Formula  Space group  System  Method  Holes' deformation potential [eV]
HgAsP  #92  temperature: 600, bands: hse06, carriers: holes, doping: 19  strained cells' levels (r2SCAN, without spin-orbit coupling)  2.0
HgIn2Te4 (mercury indium telluride)  #112  temperature: 600, bands: hse06, carriers: holes, doping: 19  strained cells' levels (r2SCAN, without spin-orbit coupling)  1.5